Computed values

Crystal; Symmetry; Case; Method; Density of states within about 0.2 eV of the Fermi level [states/eV per atom]
SrPdSi3(100) surface; #107; 4.3 Å film; optPBE-vdW; 0.539